SnO2 anatase, fully relaxed, I41/amd, axes of the ideal anatase cell, a ≤ b / DFT-PBEsol (remark: the same calculation in PBEsol on the r2SCAN+rVV10 structure missed its lab check) / optical dielectric constant ε_opt (E ∥ a): 4.21 / b-axis optical permittivity: 4.21 / high-frequency relative permittivity parallel to the c axis: 4.29
a-InGaZnO4, O atom (bonded to 2 In and 2 Zn; 2.82 Å from the defect) at an O vacancy holding one H (charge +1; as H on metal; the missing O was bonded to 3 In and 1 Ga; nearest metals In at 2.1 Å, In at 2.2 Å, Ga at 2.3 Å, In at 2.3 Å and Ga at 3.3 Å) / LAK on r²SCAN geometries (remark: such values missed their lab check; a learned potential made the glass) / C_Q(¹⁷O): 2.54 MHz
ferroelectric LiTaO3, point defect Ni_i / DFT-HSE06 (remark: a further charge may be stable; a lower state may be missing; this method missed its lab check) / upper limit of the stable charge-state range: 4 e / lower limit of the stable charge states: 0.00 e
Si-I, V_Si–As_Si center, charge 0, spin 1/2, about Cs symmetry, nucleus: Si with 4 Si at 2.36 Å, 3.82 Å from the atom with the most spin / DD-PBE0 on HSE06 geometries / local spin population from Voronoi analysis: 0.037 electrons
adsorbed layer of H atoms on Ir(111), cell cross-section 1.03 nm^2 / rev-vdW-DF2 / ΔE_f per adsorbate at 1.0 nm^-2 vs. H2(g), mean: -0.50 eV / ΔE_f per adsorbate at 3.9 nm^-2 vs. H2(g), mean: -0.49 eV / ΔE_f per adsorbate at 5.8 nm^-2 vs. H2(g), mean: -0.48 eV / ΔE_f per adsorbate at 7.8 nm^-2 vs. H2(g), mean: -0.47 eV / ΔE_f per adsorbate at 9.7 nm^-2 vs. H2(g), mean: -0.46 eV / ΔE_f per adsorbate at 11.6 nm^-2 vs. H2(g), mean: -0.45 eV
gaseous ZnMe(iBu), name: isobutyl(methyl)zinc / ωB97M-V without VV10//ωB97X-D3(BJ) (remark: not checked against measurements) / isotropic static electronic polarizability: 13.4 Å3
reaction Ru(PhEt)(chd)* → Ru(chd)* + PhEt* on Ru(0001) precovered with 1.3 PhEt per nm², 1.59 nm² cell, PhEt: ethylbenzene, chd: 1,3-cyclohexadiene / harmonic transition-state theory on optB88-vdW//rev-vdW-DF2 (remark: the same calculation in rev-vdW-DF2 missed its lab check on clean surfaces' barriers; any barrier to entering the layer is left out; the saddle is mainly another motion than the bond's breaking; may be too fast, as any rise to the separated fragments isn't counted) / base-10 logarithm of the reaction probability per incident gas molecule at 300 °C, if not blocked by the layer: -1.2
gas-phase formation of TaClF4 and SiH2ClF from TaF5 and SiH2Cl2 via ligand exchange / CCSD(T)//ωB97X-D3(BJ) (remark: not checked against measurements) / ΔH_rxn at 298 K: -16.2 kJ/mol
amorphous SiO2 surface with OH at an areal density of 4.1 nm⁻², Ta atom (in Cl2Ta; bonded to 2 Cl, and to 3 O of the surface) of the adsorbed product of the step O-H* + (O)2TaCl3* → (O)3TaCl2* + HCl (earlier: TaCl5 binds at O-H and loses Cl as HCl, then the grafted group loses Cl as HCl to another O-H), areal coverage of 0.69 per square nanometer / PBEsol ΔSCF on r²SCAN+rVV10 geometries (remark: not checked against measurements; one small patch, and a learned potential made the glass; the surface is metastable, as it has a lower form; the product may have lower forms; less sure for a transition metal in a compound) / tantalum 4f7/2 core-electron binding energy shift (ΔCEBE) from Ta bonded to 5 Cl in gaseous TaCl5: -0.62 eV
lanthanum- and fluorine-doped TiO2 anatase (1 La in place of titanium and 1 F in place of oxygen in 8 formula units), most stable arrangement identified, unstressed, Cm (No. 8), ideal anatase frame with a ≤ b, mechanically clamped monodomain at 0 K / DFT (LDA) (remark: the same calculation in r2SCAN+rVV10 missed its lab check; a very soft mode makes the permittivity uncertain along one axis; functionals give different space groups; the cell is polar, so this may be a frozen ferroelectric's response) / smallest principal static dielectric constant ε_s,min: 25.1 / intermediate principal static dielectric constant: 32.6 / largest principal static dielectric constant: 80.3
3C-SiC, point defect Fe_Si, lowest-energy configuration for each charge state / DD-r²SCAN (remark: not checked against measurements) / charge-state -1 relaxation volume, Fermi level pinned to the valence band edge: 4.8 Å3 / relaxation volume at charge -1, Fermi level at the bottom of the conduction band: 5.1 Å3 / dE_f/dε_∥ ((001) biaxial strain, tension positive, charge state -1, E_F = E_VBM): -94 meV/% / linear coefficient of E_f(ε) for uniaxial stress in the [110] direction, ε > 0 in tension, charge state -1, ε_F at the VBM: -50 meV/%
the gas-phase addition MoO2Br2 + NH3 → Mo(NH2O)(OH)Br2 / CCSD(T)//ωB97X-D3(BJ) (remark: not checked against measurements; part of the path wasn't followed, so the barrier may be higher; its basis overbinds saddles with such heavy atoms, so the barrier is probably too low) / enthalpy of the activated complex at 298 K relative to the separated-reactant asymptote (triplet route, elementary step 2 of 2): 320.2 kJ/mol
single adatom of Ru on Ta(110) with one quarter of its top-layer sites taken by Cu / transition-state theory on RPBE with r²SCAN+rVV10's prefactor (remark: not checked against measurements; the added element's arrangement is assumed; the prefactor is assumed, and may be tenfold off) / adatom-surface atom exchange rate per path at 25 °C: 0.99 s⁻¹ / adatom-surface atom exchange rate per path at 100 °C: 330 s⁻¹ / adatom-surface atom exchange rate per path at 250 °C: 240000 s⁻¹ / adatom-surface atom exchange rate per path at 400 °C: 9.4e+06 s⁻¹
an adlayer of EtCp on Al/Ni-terminated NiAl(110), 0.94 nm² cell / RPBE//rev-vdW-DF2 (remark: not checked against measurements) / E_f per adsorbate at 1.1 nm⁻² (average, referenced to CH4(g) and H2(g)): 8.69 eV / E_f per adsorbate at 2.1 nm⁻² (average, referenced to CH4(g) and H2(g)): 8.87 eV / E_f per adsorbate at 3.2 nm⁻² (average, referenced to CH4(g) and H2(g)): 9.07 eV / E_f per adsorbate at 4.3 nm⁻² (average, referenced to CH4(g) and H2(g)): 9.23 eV
monoclinic ZrO2 (P2_1/c), point defect Sn_Zr, charge +1, spin 1/2, about C1 symmetry, nucleus: O with 3 Zr at 2.05 to 2.22 Å, 2.65 Å from the atom with the most spin / PBEsol on HSE06 geometries / a_iso(¹⁷O): -8.09 MHz / ¹⁷O axial hyperfine parameter b with A∥ = a + 2b: -16.4 MHz / eQV_zz/h at the ¹⁷O nucleus: -1.81 MHz / local spin population from Voronoi analysis: 0.107 electrons
the transition state of the gas-phase ligand exchange Si(CH3)3(N(CH3)2) + Al(CH3)3 → Si(CH3)4 + Al(N(CH3)2)(CH3)2, singlet path / ωB97X-D3(BJ) / imaginary frequency magnitude: 200 1/cm / internuclear distance R(Si–Al) of the additional bond between the two reactant fragments: 2.78 Å / Mayer bond order of the additional Si–Al bond between the two reactants: 0.15 / Hirshfeld partial charge summed over the first reactant's atoms: 0.02 e
zinc-blende InAs, point defect Ga_In, charge state 0, 1×10²⁰ defects per cm³ / HSE06 (partly with r²SCAN force constants) + T-matrix and Boltzmann transport (remark: the same calculation in r2SCAN missed its lab check) / lattice thermal conductivity at 300 K with defect scattering from the mass difference only: 24.8 W/(m·K) / lattice thermal conductivity κ_L at 300 K including only the force-constant perturbation of the defect: 24.9 W/(m·K)
gaseous BCl2(OH)⁺, doublet, cation of: dichloro(hydroxy)borane / ωB97X-D3(BJ) / Hirshfeld partial charge on boron: 0.33 e / lowest Hirshfeld (stockholder) charge at any one chlorine centre: 0.27 e / most positive Hirshfeld charge on a single Cl atom: 0.32 e / net Hirshfeld charge of the hydroxide ligand: 0.08 e / Hirshfeld spin population on the B atom: 0.02 / min. Hirshfeld spin on one Cl atom: 0.46
bare (101) surface of anatase TiO2, ordered monolayer of the carboxylic acid C5H10O2 (R-COOH → RCOO* + H*, R = butyl, H* on a surface anion), 3.45 × 10¹⁴ molecules/cm², 2 per cell / rev-vdW-DF2 (remark: this kind of calculation missed its lab check) / monolayer thickness d between the uppermost atoms of the uncoated substrate and of the molecules, neglecting H: 4.4 Å
monoclinic HfO2 (P21/c), Fe on Hf's site, charge +2, spin 3, about C1 symmetry, nucleus: O with 1 Fe at 1.95 Å and 3 Hf at 2.24 to 2.64 Å, 1.95 Å from the atom with the most spin / PBEsol on HSE06 geometries (remark: a lower, rearranged state exists; not a gapped ground state in this method) / a_iso(¹⁷O): -4.79 MHz / ¹⁷O axial hyperfine parameter b with A∥ = a + 2b: -2.97 MHz / eQV_zz/h at the ¹⁷O nucleus: -2.59 MHz / local spin population from Voronoi analysis: 0.193 electrons
polar Pca2₁ phase of ZrO2 with 6.25 cat.% La and F on 3.12% of anion sites, zero stress, single Zr30La2O62F2 SQS, single domain, axis 1 ∥ long axis, axis 3 ∥ P (fluorite reference) / DFT-r2SCAN (remark: not checked against measurements) / e33: -1.51 C/m2 / e31: -2.02 C/m2 / e32: -1.67 C/m2 / e15: -0.32 C/m2 / e24: 0.78 C/m2
gaseous PtO⁺, quartet, cation of: platinum monoxide / ωB97M-V//ωB97X-D3(BJ) (remark: the doublet is spin-contaminated, so the true gap may differ much) / ΔE_el(quartet → doublet): 0.30 eV
bixbyite In2O3 (Ia-3), vacancy of In next to a vacancy of O, charge -1, on the In site with 6 O at 2.13 to 2.23 Å, atom: In with 5 O at 2.10 to 2.14 Å, 2.4 Å from the defect / PBEsol ΔSCF on r²SCAN geometries (remark: such values missed their lab check, which had only other elements) / In 3d binding energy shift with respect to the corresponding site in the pristine bulk: 0.33 eV / In 3d core-level binding energy shift relative to the average over In sites in the perfect crystal: 0.30 eV
HCHO → CH2 + O (gas phase) / B2GP-PLYP-D3(BJ)//ωB97X-D3(BJ) (remark: not checked against measurements) / ΔE_diss(0 K): 7.55 eV